Calculations on the aqueous conversion of [Mn(C6H4O2)(OH)(H2O)2]⁻ (distorted trigonal bipyramidal, sextet, ligand bound by 2 phenolic O) to [Mn(C6H5O2)(OH)2(H2O)]⁻ (tetrahedral, sextet, ligand bound by 1 phenolic O, protonated at phenolic O) (balanced by liquid water; ligand, in any protonation state: catecholate) with r2SCAN-D4/SMD//B3LYP-D4 with no outer waters (remark: not checked against measurements) yield a standard Gibbs energy change (ΔG°, 25 °C) of 19.8 kJ/mol.

With r2SCAN, we obtain for LiTaO₃ (R3c, No. 161) (LiNbO₃-type, equibiaxial tensile strain in the (112̄0) plane, relaxed along the plane normal) (remark: past the first instability in r2SCAN) a lowest phonon frequency at 8% biaxial strain (small-supercell wavevectors, translational modes excluded, negative if imaginary) of 2.36 THz and a lowest phonon frequency at 12% biaxial strain (small-supercell wavevectors, translational modes excluded, negative if imaginary) of 1.28 THz.

Calculations on an In atom (with a share of the trapped electrons; neighbours O at 2.12, 2.23, 2.28 and 2.43 Å; nearest metal Ga at 2.96 Å; 1.72 Å from the defect) at an O vacancy (charge 0; the missing O was bonded to 2 In and 1 Ga; nearest metals In at 1.7 Å, Ga at 1.9 Å, In at 2.4 Å, In at 3.4 Å and In at 3.4 Å) in indium gallium oxide (amorphous, 2 In per 1 Ga) with HSE06 on r2SCAN geometries (remark: such values missed their lab check, which had only other elements; a learned potential made the glass; it may ionize in a larger cell) yield a C_Q (e²qQ/h) of ¹¹⁵In of -310 MHz and a quadrupole asymmetry parameter η of 0.42.

With harmonic transition-state theory on RPBE//rev-vdW-DF2, we obtain for the reaction Ru(tmm)(CO)3* → Ru(CO)3* + tmm* on Ru(10-15) precovered with 8.9 CO per nm² (1.69 nm² cell, tmm: trimethylenemethane) (remark: the saddle has no imaginary mode on a rigid slab; may be too fast, as any rise to the separated fragments isn't counted) a log10 of the reactive uptake coefficient at 300 °C, excluding site blocking by the layer of -24.9.

With PBE0-D3(BJ)//ωB97X-D3(BJ), we obtain for the reaction of SiF₄ with PH₃ to form PH₂SiF₃ and HF in the gas phase (remark: the same calculation in ωB97M-V missed its lab check on activation energies) an enthalpy of the singlet transition state relative to the separated reactants at 298 K of 214.1 kJ/mol.

With r2SCAN molecular dynamics, we obtain for the Ga PKA in GaSb (F4̄3m, No. 216) (7.57 eV PKA bonded to 4 Sb, 144-atom supercell, 0 K, recoil along [-1 1 0.2], 43° from the direction to a bonded neighbor, impact parameter 0.6 Å relative to the Ga atom 4.3 Å ahead, single trajectory) an excess potential energy over the defect-free crystal at t = 57.77 fs of 3.12 eV, an excess potential energy over the defect-free crystal at t = 86.39 fs of 4.43 eV, an excess potential energy over the defect-free crystal at t = 132.92 fs of 5.78 eV, an excess potential energy over the defect-free crystal at t = 192.92 fs of 6.48 eV, an excess potential energy over the defect-free crystal at t = 290.42 fs of 6.30 eV and an excess potential energy over the defect-free crystal at t = 440.42 fs of 5.03 eV.

Calculations on a nearest-neighbor Ga_Al–Nᵢ pair in AlN (charge +1, spin 1, about Cs symmetry, nucleus: Al with 4 N at 1.86 to 1.90 Å, 5.28 Å from the atom with the most spin, mean of 2 alike) with HSE06 (remark: the isotropic part lacks core polarization) yield an aluminum-27 A-tensor principal value closest to zero of 4.07 MHz, an intermediate-magnitude principal value of the ²⁷Al hyperfine tensor of 4.23 MHz and a largest-magnitude principal value of the ²⁷Al hyperfine tensor of 5.57 MHz.

With r2SCAN, we obtain for an O atom (bonded to 2 Ga and 1 Zn; 1.59 Å from the defect) at interstitial H (charge -1; as a hydroxyl; nearest metals Ga at 2.4 Å, Zn at 2.5 Å, Zn at 2.5 Å, Ga at 2.8 Å and Ga at 3.0 Å) in gallium zinc oxide (amorphous, 1 Ga per 1 Zn) (remark: not checked against measurements; a learned potential made the glass; metals trap two of the electrons; without the cell's charged background, about 0.2 eV higher per unit of positive charge; with the core hole its sign may differ) an O 1s binding energy shift in the initial-state approximation, relative to the O mean in the pristine film of -0.01 eV and an initial-state contribution to the O 1s binding energy shift, referenced to the same atom with no defect present of 0.29 eV.

Calculations on an O atom (bonded to 4 In; 2.80 Å from the defect) at interstitial H (charge -1; as a hydroxyl; nearest metals In at 2.6 Å, In at 2.7 Å, In at 2.8 Å, In at 2.8 Å and In at 2.9 Å) in amorphous In2O3 with HSE06 on r2SCAN geometries (remark: such values missed their lab check; a learned potential made the glass; metals trap two of the electrons, and in HSE06 such forms are almost never as stable as charge +1; includes a lasting rearrangement of the glass) yield a ¹⁷O C_Q of -3.37 MHz.

With RPBE//rev-vdW-DF2, we obtain for HCOOH(ad) → COOH(ad) + H(ad) on Cp/Mo(321) (Cp precoverage 2.4 × 10¹⁴ cm⁻²) (cell cross-section 1.67 nm^2) (remark: the layer has a lower arrangement that the search missed; the barrier may be far too high, as the path may not begin at the reactant's lowest pose; the clean surface's cell may differ in width) an ETS(covered) − ETS(clean), both relative to the gas phase of 0.77 eV.

With r2SCAN+rVV10, we obtain for a C atom (in C6H16N2Ti; bonded to 3 H and N; 2.3 Å above the adsorbate-free surface's top heavy atom) of the adsorbed product of the step O-H* + O-Ti(NEtMe)3* → (O)2Ti(NEtMe)2* + HNEtMe (earlier: Ti(NEtMe)4 binds at O-H and loses NEtMe as HNEtMe) on hydroxylated (001) surface of anatase TiO₂ with 4.7 terminal OH groups per nm² (coverage = 0.78/nm2) (remark: the real surface's full reconstruction is left out; the product may have lower forms) a smallest bonded C–H distance of 1.09 Å, a largest bonded C–H distance of 1.10 Å and a C-N bond distance of 1.45 Å.

With r2SCAN+rVV10, we obtain for the band of the Zr-O stretch of O bonded to Mo and three Zr (mixed with the Mo-O stretch of O bonded to Mo and three Zr; Zr-O stretch of O bonded to Mo and Zr; one mode per cell) at the reacting site after the step O-H* + MoO2Cl2 → O-MoO2Cl* + HCl on hydroxylated monoclinic ZrO2(-111), with 4.5 bridging OH per nm² (1.3 nm² cell) (remark: not checked against measurements; the product may have lower forms; less sure, as it couples to atoms that were held) an IIR per cell (E ⊥ surface) of 1.4 km/mol.

With rev-vdW-DF2 with HSE06 band edges, we obtain for Ba_Al in CuAu-ordered GaAlAs₂ (P4̄m2, No. 115) (ordered alloy, chemical potentials referenced to the elemental phases) (remark: not converged with the cell's size; not checked against measurements) a formation energy (EF = Eg/2) of 1.83 eV and a favored charge state for the Fermi level at the gap center of -1 e.

With LC-ωPBE-D3(BJ)/SMD//B3LYP-D4, we obtain for the Si–N scission of a water-solvated silicon nitride cluster (Si(NH₂)₂F-N(SiH₃)₂) by H₃PO₄ in combination with the H₃O⁺ cation (3 extra explicit H2O, [preassociated etchant] = 1 M, associative mechanism) (remark: this method missed its lab check) a G_rel of the fifth TS (2 H transfers) at 25 °C, referenced to the free reactants of -70.3 kJ/mol, a ΔG for forming the fifth intermediate, an adduct, from the separate reactants at 25 °C of -104.1 kJ/mol, a Gibbs energy ΔG of transition state 6 (silicon–nitrogen bond cleavage) at 25 °C referenced to the reactants at infinite separation of -76.6 kJ/mol and a Gibbs free energy of the product complex relative to the separated reactants at 25 °C of -101.0 kJ/mol.

With HSE06 on r2SCAN geometries, we obtain for an O atom (bonded to 3 In and 1 Zn; 3.50 Å from the defect) at an O vacancy with one H 2.4 Å away (charge -1; as H on metal; the missing O was bonded to 1 In and 3 Zn; the metals nearest to the vacant site are In at 1.7 Å, Zn at 1.8 Å, Zn at 2.0 Å, Zn at 2.3 Å and In at 3.3 Å) in indium zinc oxide (amorphous, 1 In per 3 Zn) (remark: such values missed their lab check; a learned potential made the glass; it may ionize in a larger cell; metals trap two of the electrons, and in HSE06 such forms are almost never as stable as charge +1) a ¹⁷O C_Q of 4.16 MHz.

With ωB97M-V/SMD//B3LYP-D4, we obtain for H₂O₂ cleavage of the Si–N bond in Si(NHSiH₃)₂(OH)–NHSiH₃ (Si3N4 cluster model) in aqueous solution, without O–O bond scission (associative pathway, 3 additional explicit waters, etchant concentration 1 mol/L) (remark: this method missed its lab check; ωB97M-V's Si-N barriers are far below those from measured etch rates) a free energy of activation ΔG_act (25 °C, max. rise from reactants or any prior minimum) of 95.2 kJ/mol, a log10 of the Eyring rate constant per bond (s⁻¹) at 25 °C and 1 M etchant of -3.9 and a log10 of the bimolecular Eyring rate constant per bond (L mol⁻¹ s⁻¹, 25 °C, dilute limit) of -3.9.

With PBEsol ΔSCF on r2SCAN geometries, we obtain for a nearest-neighbor Hf_Ga–In_Ga pair in monoclinic Ga₂O₃ (charge +1, on the Ga site with 6 O at 1.94 to 2.07 Å, atom: In with 6 O at 2.06 to 2.23 Å, part of the defect) (remark: such values missed their lab check, which had only other elements) an In 3d XPS chemical shift vs. In on the Ga site (q = 0) of 0.41 eV.

Calculations on Au on Si's site next to Sn on Si's site in diamond cubic Si (Fd-3m) (charge 0, spin 1/2, about Cs symmetry, nucleus: Si with 4 Si at 2.36 to 2.37 Å, 3.82 Å from the atom with the most spin, mean of 2 alike) with r2SCAN on HSE06 geometries yield a local spin population from Voronoi analysis of 0.019 electrons.

With TASK, we obtain for YPt₂Si₂ (I4/mmm, No. 139) (remark: not checked against measurements; the lattice has imaginary phonons at 295 K in one or more functionals) a G/A (ballistic) across (001) of 0.729 ×10¹⁵ S/m², a G/A (ballistic) across (100) of 0.616 ×10¹⁵ S/m², a G/A (ballistic) across (110) of 0.596 ×10¹⁵ S/m², a G/A (ballistic) across (101) of 0.649 ×10¹⁵ S/m², a G/A (ballistic) across (111) of 0.618 ×10¹⁵ S/m² and an orientation-averaged ballistic conductance per unit area of 0.666 ×10¹⁵ S/m².

With r2SCAN, we obtain for Fe_C in diamond (C) (lowest formation energy configuration for each q) a P_min (q = +1, EF at VBM), lowest principal value of the elastic dipole tensor Pij (P > 0 for expansion) of 21.6 eV, a second-largest principal value of the elastic dipole tensor Pij at q = +1 with the Fermi level at the valence band edge (positive sign for expansion) of 21.6 eV and a largest principal value of the elastic dipole tensor in charge state +1 with the Fermi level at the VBM (positive for lattice expansion) of 26.1 eV.

Calculations on an In atom (neighbours O at 2.06, 2.07, 2.15, 2.17 and 2.62 Å; nearest metal Ga at 2.93 Å; 2.51 Å from the defect) at an O vacancy (charge +2; the missing O was bonded to 1 In, 1 Ga and 2 Zn; nearest metals Ga at 2.2 Å, Zn at 2.2 Å, Zn at 2.3 Å, In at 2.5 Å and Zn at 2.9 Å) in In-Ga-Zn oxide (amorphous, 1:3:6 metal atomic ratio) with r2SCAN (remark: not checked against measurements; a learned potential made the glass; without the cell's charged background, about 0.2 eV higher per unit of positive charge; with the core hole its sign may differ) yield an In 1s binding energy shift in the initial-state approximation, relative to the In mean in the pristine film of 0.72 eV and an initial-state contribution to the In 1s binding energy shift, referenced to the same atom with no defect present of 0.55 eV.

With r2SCAN with HSE06 band edges, we obtain for Mn_B in zinc-blende BAs (remark: such peaks were too low in GaN; this method missed its lab check on levels) a vertical emission energy for radiative hole capture by the -1 state of 0.86 eV.

With HSE06, we obtain for Si_B in c-BN (charge 0, spin 1/2, about C3v symmetry, nucleus: B with 4 N at 1.54 to 1.58 Å, 2.62 Å from the atom with the most spin, mean of 3 alike) (remark: this charge is never the stable one; the cell is far too small for this state; in a test radical the isotropic part was over 25% off the all-electron value) an isotropic component of the boron-11 hyperfine interaction of 0.10 MHz and a dipolar hyperfine coupling T of ¹¹B (A∥ = a_iso + 2T) of 0.66 MHz.

With LAK on r2SCAN geometries, we obtain for an O atom (bonded to 3 In and 1 Zn; 3.23 Å from the defect) at interstitial H (charge -1; as a hydroxyl; nearest metals Zn at 2.3 Å, Zn at 2.6 Å, In at 2.7 Å, In at 2.7 Å and In at 3.0 Å) in indium zinc oxide (amorphous, 5 In per 1 Zn) (remark: such values missed their lab check; a learned potential made the glass; it may ionize in a larger cell; metals trap two of the electrons, and in HSE06 such forms are almost never as stable as charge +1; includes a lasting rearrangement of the glass) a ¹⁷O C_Q of 1.86 MHz.

With r2SCAN+rVV10, we obtain for the reaction Sb(CH3)3(g) → Sb(CH3)2* + CH3* (dissociative adsorption; Sb(CH3)2 goes to the As atom and CH3 to the Al atom) at two bonded surface atoms (bare Al and bare As) on clean (110) AlAs (slab area 1.36 nm² per cell) (remark: this method missed its lab check on barriers; a higher saddle may lie on the way) an intrinsic activation energy (adsorbed state to transition state) of 1.58 eV, a barrier height measured from the separated reactants of 0.31 eV and an Ea,rev of 1.96 eV.

With r2SCAN on HSE06 geometries, we obtain for Cr on Si's site in 3C-SiC (F-43m) (3C polytype, charge +1, spin 1/2, about D2d symmetry, nucleus: Si with 4 C at 1.88 to 1.89 Å, 4.36 Å from the atom with the most spin, mean of 4 alike) (remark: the isotropic part lacks core polarization) a ²⁹Si isotropic hyperfine coupling constant of -1.16 MHz and an A_dip(²⁹Si) (A∥ = A_iso + 2A_dip) of -0.25 MHz.

With r2SCAN, we obtain for InSb (space group F-43m) doped with 4.5×10²⁰ cm⁻³ Si occupying 3.12% of the Sb sublattice (without spin-orbit coupling, r2SCAN+rVV10 cell size and shape kept as before doping, periodically spaced neutral dopants) (remark: not checked against measurements) a root-mean-square matrix element for hole scattering by dopants, multiplied by the cell volume, at wavevector transfer 0.48 Å⁻¹ and 0.25 eV from the band edge of 30 eV Å³.

Calculations on diffusive transport of zinc along the Σ3[11̄0](112) symmetric tilt GB in rhodium (fcc) with r2SCAN (remark: this method missed its lab check) yield an activation energy for migration of the Zn–vacancy pair on Rh sites along [11̄0] of 0.98 eV, an activation energy for migration of the Zn–vacancy pair on Rh sites along [111̄] of 0.99 eV and a Zn interstitial(cy) migration barrier along [11̄0] of 0.94 eV.

Calculations on platinum interstitial in amorphous Ni₅₀Ta₅₀ (starting positions at the largest voids, after relaxation, mean over sites) with r2SCAN (remark: a learned potential made the glass) yield a net Bader charge on Pt in the relaxed resting position of -1.44 e, a Pt Bader volume at the local minimum of 19.8 Å³, an atomic magnetic moment of Pt at a local energy minimum of 0 Bohr magnetons and a distance from Pt to its nearest neighbor at rest of 2.51 Å.

With r2SCAN+rVV10, we obtain for the etch step (*N)2SiF2 + HF(g) → (*N)SiF3 + *NH (HF breaking the Si-N back bond; once the site has reacted with 1 HF) on non-crystalline Si₃N₄ with surface concentrations [NH₂] = 4.3 nm⁻² and [NH] = 4.3 nm⁻² (at the silicon atom that originally has 1.59 and 1.60 Å Si-F bonds and 1.72 and 1.73 Å Si-N bonds, losing the 1.72 Å bond, 1.16 nm² per cell) (remark: its edge-sharing tetrahedra may be unusually reactive; one patch of a glass that a learned potential made; one site of one small amorphous model; the surface is metastable, as it has a lower form) a ZPE correction to the reaction energy (separated reactants → product) of 0.11 eV.

Calculations on a restructured amorphous SiO₂ surface bearing free OH groups following uptake of 5.5 HCl per nm² (1.45 nm^2 surface supercell) with r2SCAN+rVV10 (remark: a rebuilt layer, which a real surface needn't reach; from a provisional projection; one patch of a glass that a learned potential made) yield a back-bond strength as mean ICOHP before modification, O–Si bonds that stay intact at surface O bonding to 1 added H of -8.93 eV and a mean ICOHP of remaining oxygen–silicon back bonds after the modification at surface O attached to 1 added H of -8.87 eV.

With r2SCAN+rVV10 on r2SCAN geometries, we obtain for cleavage fracture on a (001) plane decorated with In_Si substitutional defects in MoSi₂ (I4/mmm, No. 139) (C11b structure, 2.44 In per nm² or 1 per 4 primitive cells of the plane, charge-neutral cell, cleaved between atomic planes 1.33 Å apart, Si-terminated on both sides) (remark: not checked against measurements) a change in unrelaxed cleavage energy per In atom with respect to the pristine crystal of -1.64 eV, a maximum traction under rigid separation (estimated at the r2SCAN peak-traction opening) of 31.0 GPa and a peak traction change Δσ_max/σ_max,0 relative to the pure crystal (estimated at the r²SCAN peak opening) of -14.7 %.